{"formula": "Mg2AuNi", "sg": "P4/mmm, #123", "xc": "DFT-LDA", "ΔHf [eV atom⁻¹]": -0.4}
{"formula": "Na2CsNbO4", "sg": "I-42m, #121", "xc": "r²SCAN", "volume per atom [Å³ per atom]": 18}
{"formula": "BaCaZnSe3", "sg": "Cmcm, #63", "xc": "DFT-LDA", "mh* (harmonic average over directions) [m_e]": 0.407}
{"formula": "Ni2PtMn", "sg": "P4/mmm, #123", "xc": "r2SCAN+SOC", "density of states N(E) averaged over approximately EF ± 0.2 eV [states/eV per atom]": 0.552, "maximum spin magnetic moment on a single atom [Bohr magnetons]": 3.762, "maximum magnitude of the site-projected orbital moment [Bohr magnetons]": 0.040}
{"formula": "Sr2Al3Ge", "sg": "R-3m, #166", "case": "on the lattice of Sr2Al3Sn", "xc": "DFT-LDA", "computed electronic band gap [eV]": 0.0}
{"formula": "InSn3C3N", "sg": "Pm", "xc": "HSE", "computed electronic band gap [eV]": 1.4}
{"formula": "Pd3PtTe4", "sg": "C2/m, #12", "xc": "HSE", "ΔHf [eV atom⁻¹]": -0.4}
{"formula": "Sn2Hg2ZnS5", "sg": "I-4m2, #119", "xc": "LDA+U", "computed smallest valence-to-conduction band gap at the same k-point [eV]": 0.656}
{"formula": "SrZrO2Se", "sg": "P4mm, #99", "xc": "r²SCAN", "remark": "without LO-TO splitting", "highest Γ-point phonon frequency [1/cm]": 483}
{"formula": "Cs2NaRhCl6", "sg": "P-3m1, #164", "xc": "r2SCAN+D3(BJ)+SOC", "remark": "doubtful", "mh* (harmonic average over directions) [m_e]": 4.968}
{"formula": "Ca2PtAuP2", "sg": "P-6m2, #187", "xc": "HISS+SOC", "compression modulus [GPa]": 90}
{"formula": "CdSn4Se5", "sg": "I4/m", "xc": "TASK", "computed electronic band gap [eV]": 0.2}
{"formula": "GaAl3As3Sb", "sg": "Amm2", "xc": "GGA-PBEsol", "elastic Debye temperature θD [K]": 334.4}
{"formula": "BiN2F5", "sg": "Immm", "xc": "HSE06+D3(BJ)", "volume per atom [Å³ per atom]": 18}
{"formula": "L12-ordered Au3Cu", "case": "+3.6% shear strain between [110] and [001]", "xc": "WC", "remark": "doubtful: the k-mesh, or the interpolation on it, may be too coarse", "density of states N(E) averaged over approximately EF ± 0.2 eV [states/eV per atom]": 0.307, "mean Fermi velocity ⟨vF⟩ [10⁵ m/s]": 8.577}
{"formula": "Zr2Ru3Si", "sg": "R-3m, #166", "xc": "GGA-PBEsol", "compression modulus [GPa]": 217}